Computed values

Mg2Cd3SeTe4 in R3m, No. 160 (+0.8% biaxial strain in the (10-10) plane) was studied in PET-MAD-S 1.6 (machine-learned potential), where its energy relative to the unstrained structure equals 0.821 meV/atom and its avg. in-plane stress (+ = tension) equals 0.477 GPa.

Within PET-OMat-S (machine-learned potential), Ag2In2Se3S in Pm (+2% uniaxial strain along [010]) is found to have an energy relative to the unstrained structure of 1.284 meV/atom and a uniaxial tensile stress (negative in compression) of 0.743 GPa.

MnNi7 in Fm-3m (-1.5% biaxial strain in the (001) plane) was studied in MACE-MPA-0 (machine-learned potential), where its energy relative to the unstrained structure equals 4.418 meV/atom and its avg. in-plane stress (+ = tension) equals -4.406 GPa.

CsKZrF6 in P312 (-4.5% biaxial strain in the (10-10) plane) was studied in DFT (LDA), where its energy relative to the unstrained structure equals 5.510 meV/atom and its avg. in-plane stress (+ = tension) equals -0.950 GPa.

Within r2SCAN+rVV10, AlBN2 in Cm, No. 8 (+1% biaxial strain in the (100) plane) is found to have an energy relative to the unstrained structure of 3.108 meV/atom and an avg. in-plane stress (+ = tension) of 5.886 GPa.

Mg2ZnO3 in I4/mmm (+1.6% uniaxial strain along [001], other dimensions held) was studied in AM05, where its energy relative to the unstrained structure equals 1.991 meV/atom and its uniaxial tensile stress (negative in compression) equals 3.961 GPa.

Within PET-MAD-S 1.6 (machine-learned potential), MgLaY in I4mm (+2.25% shear strain between [110] and [001]) is found to have an energy relative to the unstrained structure of 1.401 meV/atom and a stress in shear of 0.617 GPa.

Within DFT-PBEsol, MgZnPb2As4 in I-4, No. 82 (+2.4% uniaxial strain along [100]) is found to have an energy relative to the unstrained structure of 1.662 meV/atom and a uniaxial tensile stress (negative in compression) of 0.844 GPa.

SiC in I212121, No. 24 (+1% biaxial strain in the (001) plane, other dimensions held) was studied in DFT-r2SCAN, where its energy relative to the unstrained structure equals 2.777 meV/atom and its avg. in-plane stress (+ = tension) equals 4.061 GPa.

Al (-2.4% uniaxial strain along [111]) was studied in OFR2 (remark: doubtful: the k-mesh, or the interpolation on it, may be too coarse), where its energy relative to the unstrained structure equals 4.684 meV/atom and its uniaxial tensile stress (negative in compression) equals -4.061 GPa.

Within MACE-MPA-0 (machine-learned potential), CsRbNa2Ti2O6 in Amm2, No. 38 (+1.2% uniaxial strain along [100]) is found to have an energy relative to the unstrained structure of 1.309 meV/atom and a uniaxial tensile stress (negative in compression) of 2.167 GPa.

Within DFT-r2SCAN, MgHg3SSe2Te in Cm, No. 8 (-1.2% biaxial strain in the (100) plane) is found to have an energy relative to the unstrained structure of 2.094 meV/atom and an avg. in-plane stress (+ = tension) of -0.963 GPa.